Calculated properties

Task: estimate the PBEsol result for Ta$_{10}$CoIr (C2/m) (remark: doubtful: it relaxed to a cell whose proportions differ from the given one's by over 8%).
Answer: density of states within about 0.4 eV of the Fermi energy 0.747 states/eV per atom, spin polarization near the Fermi level 2.83 %, frequency of the highest optical mode at Γ in the computed cell 199.7 cm^-1, largest atomic spin magnetic moment 0.669 Bohr magnetons and E$_{mix}$ (ref. Ta$_{5}$Ir and Ta$_{5}$Co, both Cmmm) 3.992 meV per atom

Task: estimate the r2SCAN+rVV10 result for Ge$_{2}$RuNbO$_{6}$ (R3).
Answer: volume 14 Å³ per atom

Q: What does r2SCAN give for Mo$_{6}$B$_{3}$C (Amm2) (under biaxial strain of -1% in the (001) plane)?
A: The volume is 11 Å³ per atom.

Q: What does DD-r2SCANH give for Na$_{2}$AlGaSe$_{4}$ (I$\bar{4}$)?
A: The theoretical band gap is 4.0 eV.

Q: What does ωB97X give for ordered Li$_{2}$S$_{0.5}$Se$_{0.5}$ (R$\bar{3}$m)?
A: The theoretical lowest direct bandgap is 9.189 eV.

Q: What does MACE-MPA-0 (machine-learned potential) give for MgTa$_{2}$Ti (P4/mmm)?
A: The heat of formation is 0.2 eV/atom.

Task: estimate the PBEsol result for Y$_{2}$WN$_{4}$ (Fddd).
Answer: heat of formation -1.3 eV/atom

Q: What does HISS give for Ba$_{2}$TiSnO$_{6}$ (Fm$\bar{3}$m) (remark: doubtful: the cell and its end members may not have kept one structure)?
A: The E$_{mix}$ (ref. BaSnO$_{3}$ and BaTiO$_{3}$, both Pm$\bar{3}$m) is -6.665 meV per atom.